First-principles data

We ran HSE06 on r2SCAN geometries on an O atom (bonded to 1 In, 1 Ga and 1 Zn; 2.50 Å from the defect) at interstitial H (charge -1; as H on metal; nearest metals Ga at 1.7 Å, In at 2.3 Å, Ga at 2.5 Å, Ga at 2.6 Å and Zn at 3.1 Å) in InGaZnO4 quenched into the amorphous state at 270 K ps⁻¹ (remark: such values missed their lab check; a learned potential made the glass; usually not the lowest form at this charge) and found that its ¹⁷O quadrupolar coupling constant C_Q is 5.80 MHz.

When the reaction CCCCC* → CCC* + C2* on Co/Si-terminated CoSi(100) is calculated with RPBE//rev-vdW-DF2, the forward barrier E_a,fwd, referenced to the adsorbed reactant is 1.11 eV.

We ran optB88-vdW//rev-vdW-DF2 on the reaction Ir(acac)(CO)2(g) + [Al(N(CH3)2)3]2(g) → IrAl(s) + Al(N(CH3)2)2(acac)(g) + 2 HN(CH3)2(g) + 2 CH3NCH2(g) + 2 CO(g) (acac: acetylacetonate) (remark: this method missed its lab check, putting depositions too far uphill) and found that its reaction energy without zero-point or thermal corrections is 3.01 eV, its ΔG_rxn (200 °C, each gas at 1 bar) is -1.28 eV, its ΔG_rxn (300 °C, each gas at 1 bar) is -2.10 eV and its ΔG_rxn (400 °C, each gas at 1 bar) is -2.91 eV.

When bis(tert-butylimido)bis(dimethylamido)molybdenum adsorbed on hydroxylated m-ZrO2(-111) with 4.5 bridging OH/nm² (cell footprint 1.33 nm², gas pressure set to 10 Pa) is calculated with transition-state theory on optB88-vdW//r2SCAN+rVV10 (remark: not checked against measurements; includes a rearrangement of the surface), the log₁₀ of the equilibrium fractional surface coverage of the undissociated molecule at 250 °C, reactions excluded is -1.5.